{"formula": "TS of the oxidative addition Ir(CH2CHCH2)(CO)2(g) + H2O(g) → IrH(CH2CHCH2)(OH)(CO)2(g)", "case": "singlet pathway", "xc": "ωB97X-D3(BJ)", "O-H distance (breaking bond) [Å]": 1.42, "O-H Mayer bond order (breaking bond)": 0.33, "Ir-O distance (forming bond) [Å]": 2.19, "Ir-O Mayer bond order (forming bond)": 0.47, "Ir-H distance (forming bond) [Å]": 1.64, "Ir-H Mayer bond order (forming bond)": 0.60}
{"formula": "fluorine-doped anatase TiO2 (I41/amd), 3.12% O-site substitution, 1.8×10²¹ cm⁻³", "case": "regularly spaced neutral dopants, constrained to the pristine r2SCAN cell, no SO coupling", "xc": "r2SCAN", "remark": "the same calculation in HSE06 missed its lab check", "calculated change in the band gap on doping (between the host-like band edges) [eV]": 0.137}
{"formula": "aqueous cleavage of the Si-O bond of Si(OH)3-OB(OH)3⁻ (a cluster model of borosilicate glass) by HF with HCl", "case": "microsolvated by 3 additional H2O, c(preassociated etchant) = 1 mol/L, associative path", "xc": "r²SCAN-D4/SMD//B3LYP-D4", "remark": "this method missed its lab check", "Gibbs energy of the reactant complex relative to the separated reactants (25 °C) [kJ/mol]": -34.1, "Gibbs energy of the first transition state relative to the separated reactants (Si-F forms, 25 °C) [kJ/mol]": 10.9, "Gibbs energy of the first intermediate relative to the separated reactants (adduct, 25 °C) [kJ/mol]": -8.6, "Gibbs energy of the second intermediate relative to the separated reactants (adduct, 25 °C) [kJ/mol]": -19.5, "Gibbs energy of the third transition state relative to the separated reactants (H transfer, 25 °C) [kJ/mol]": 0.1, "Gibbs energy of the third intermediate relative to the separated reactants (adduct, 25 °C) [kJ/mol]": -10.7}
{"formula": "4H-SiC(000-1), with one H on each top C atom", "case": "etch step (*Si)3CH + HCl(g) → (*Si)3CCl + H2(g) (HCl replacing H), 0.98 nm² cell", "xc": "r²SCAN+rVV10", "remark": "this method missed its lab check on barriers; on the hexagonally stacked one of this polytype's two terraces", "activation barrier (from the adsorbed state) [eV]": 3.48, "transition-state energy (relative to the separated reactants) [eV]": 3.30, "reverse barrier (from the adsorbed products) [eV]": 2.67, "overall barrier (largest rise from any state to a later one, desorption included) [eV]": 3.48}
{"formula": "YCoSi2", "sg": "Cmcm", "case": "(001) top surface, current along [100], single crystal with fully diffuse surfaces", "xc": "r²SCAN + a Boltzmann size-effect model", "remark": "not checked against measurements; its bulk resistivity comes from a calculation that missed its lab check", "square-wire resistivity at 295 K (5 nm wide) [μΩ cm]": 40.5, "square-wire resistivity at 295 K (10 nm wide) [μΩ cm]": 29.9, "square-wire resistivity at 295 K (20 nm wide) [μΩ cm]": 24.7}
{"formula": "monoclinic HfO2", "sg": "P21/c", "case": "In on Hf's site next to interstitial Cu, in its lowest form at each charge", "xc": "DD-r²SCAN", "remark": "the supercell may bias an open shell's anisotropy; not checked against measurements", "lowest principal value of the elastic dipole (positive if it expands the crystal) (charge +1, Fermi level at the valence band top) [eV]": 4.7, "middle principal value of the elastic dipole (positive if it expands the crystal) (charge +1, Fermi level at the valence band top) [eV]": 11.1, "highest principal value of the elastic dipole (positive if it expands the crystal) (charge +1, Fermi level at the valence band top) [eV]": 15.6}
{"formula": "a-GaZnO (Ga:Zn = 5:1)", "case": "O atom (bonded to 2 Ga and 1 Zn at 1.80 to 1.95 Å), non-defective cell, melt-quench realization 7", "xc": "HSE06 on r²SCAN geometries", "remark": "such values missed their lab check; a learned potential made the glass", "quadrupole coupling C_Q of ¹⁷O [MHz]": 4.40}
{"formula": "theta-alumina", "sg": "C2/m", "case": "complex formed by Mg incorporated on the Al sublattice and a H interstitial (Mg_Al–H_i), charge +1, spin 1/2, on the Al site with 6 O at a mean 1.93 Å, about C1 symmetry, nucleus: H with 1 O at 0.98 Å, part of the defect, 3.67 Å from the atom with the most spin", "xc": "PBEsol on HSE06 geometries", "remark": "HSE06, which gave the structure, may spread the hole too far", "isotropic ¹H hyperfine coupling a [MHz]": 0.12, "axial ¹H hyperfine coupling b (A∥ = a + 2b) [MHz]": 0.78, "net spin on the atom (in its Voronoi cell) [electrons]": 0.000}
{"formula": "non-crystalline Zn2SiO4", "case": "reaction Si-O + CH3OH → Si-OCH3 + H-O of one molecule with one Si-O bond, at one 1.58 Å bond of the attacked SiO4 unit, selected for low transition-state energy, the leaving O bridging 1 Si and 1 Zn at an angle of 136°", "xc": "PBE0-D3(BJ) on r²SCAN+rVV10 geometries", "remark": "a learned potential made the glass", "calculated gap of the cell at Γ (before the molecule comes) [eV]": 4.79, "calculated gap of the cell at Γ (with the molecule beside it, before it reacts) [eV]": 4.98}
{"formula": "Ta2C (tantalum hemicarbide)", "sg": "P-3m1", "case": "B bound to the C vacancy, boron with 6 Ta in its first coordination shell", "xc": "r2SCAN", "shortest B-Ta distance [Å]": 2.22, "distance of B from the nearest ideal C site (a vacated one) [Å]": 0.00}
{"formula": "interstitial Co atom in a-SiO2 with an OH:Si ratio of 1:6", "case": "lowest-energy site per supercell, averaged over supercells", "xc": "DD-PBE0 on r²SCAN geometries", "remark": "not checked against measurements; the glass is a bond-switching model; charge or spin leaves the guest in some cells; an electronic state is unsure; this method may prefer other sites; inside a band", "transition level above valence band (+3/+2) [eV]": -0.13}
{"formula": "unsupported (10-10)-oriented slab of 8 cation layers from the P-3m1 hexagonal polymorph of La2O3", "case": "bare slab, Miller indices for a 3.9 × 3.9 × 6.1 Å cell", "xc": "r²SCAN+rVV10", "remark": "not checked against measurements", "mean bond length of O bound to 2 cations (at the face with the lower vacuum level) [Å]": 2.22, "mean Bader charge of O bound to 2 cations (at the face with the lower vacuum level) [e]": -1.35, "mean bond length of O bound to 4 cations (at the face with the lower vacuum level) [Å]": 2.47, "mean Bader charge of O bound to 4 cations (at the face with the lower vacuum level) [e]": -1.39}